First-principles data

r²SCAN predicts that a F substitutional on O (5-fold site) in RbLiCrO4 (space group P63, #173) (1/24 substitution) has an a-axis lattice constant of 5.381 angstrom, a c of 9.170 angstrom, a mean distance between the dopant and the closest atom of 1.822 angstrom and a relative change in volume per atom of 0.419 %. rev-vdW-DF2 predicts that a neutral S vacancy (site 1 of 4) in GeSb2S4 (space group R3m) (28-atom cell, from the pure elements) (remark: doubtful: the cell, or its vacuum, may be too small for this result) has a defect formation energy of 1.8 eV. vdW-DF-cx gives Y4Si5Ge (space group C2/m, #12) an average DOS within approximately ±0.4 eV of the Fermi level of 0.328 states/eV per atom. LDA predicts that aluminum oxide (001) (space group P21/c, #14) (10.1 Å thick film) has an EA of 5.2 eV. When Al2O3 (amorphous) is measured, the electron affinity is 3 eV. HSE12s predicts that a neutral Ga antisite on the Pt site in Mg3Pt2PdGa3 (space group P31m, #157) (27-atom simulation cell) has an average DOS within approximately ±0.4 eV of the Fermi level of 0.296 states/eV per atom. r²SCAN gives elpasolite cesium sodium yttrium chloride a longitudinal sound speed in the polycrystalline material of 3.531 km s⁻¹, a S-wave velocity of the polycrystalline material of 2.019 km s⁻¹ and a Debye temperature from elastic constants of 212.8 K. PBEsol predicts that a neutral Zr interstitial in ZrRhAl2 (space group P4/mmm, #123) (32-atom supercell, referenced to the pure elements) has a defect formation energy of 4.7 eV. HISS gives a neutral Pt interstitial in SrPt4ZnSb (space group P-1, #2) (42-atom simulation cell) an average DOS within approximately ±0.4 eV of the Fermi level of 0.215 states/eV per atom. PBEsol+D3(BJ) predicts that Na4H8InBO8Cl2 (space group P-4m2) (remark: doubtful: it includes the strain energy of another functional's geometry) has a ΔH_f of -1.6 eV per atom. BEEF-vdW gives a neutral Pt interstitial in Ba2Pt3 (space group C2/c) (30-atom cell) an average DOS within approximately ±0.4 eV of the Fermi level of 0.351 states/eV per atom. PBEsol gives an In substitutional on Mg (13-fold site) in Mg3RhAg2 (space group P4/mmm, #123) (1/12 substitution) a ΔE_sub of -0.1 eV. LDA predicts that Li2CdGe (110) (space group Fm-3m, #225) (6.7 Å thick film) has a workfunction of 4.1 eV.